DFT results

Within DFT-HSE06, a neutral Al vacancy defect (Vac<sub>Al</sub>) in ordered Sc<sub>0.5</sub>Ga<sub>0.25</sub>Al<sub>0.25</sub>N (I-4) (32-atom cell) is found to have a calculated largest energy gap near the Fermi level of 2.532 eV and a calculated gap between the highest occupied and lowest unoccupied levels of 0.000 eV.

Within DFT-HSE06, a (10-10)-oriented surface of AgCo (P-3m1) (9.3 Å film) is found to have a DOS near E<sub>F</sub> (about ±0.2 eV) of 0.302 states/eV per atom, a spin polarization near E<sub>F</sub> of -23.11 % and a max. atomic spin moment m<sub>s</sub> of 2.127 μB.

Within DFT-PBEsol, a (110)-oriented surface of Zn<sub>2</sub>CuTa (P4mm) (7.9 Å film) is found to have a DOS near E<sub>F</sub> (about ±0.2 eV) of 0.566 states/eV per atom.

Within DFT (LDA), a Ni substitutional on vanadium (Ni<sub>V</sub>) in AlB2-type VB<sub>2</sub> (1 in 8) (remark: doubtful: it includes the strain energy of another functional's geometry) is found to have an energy of substitution of 3.1 eV.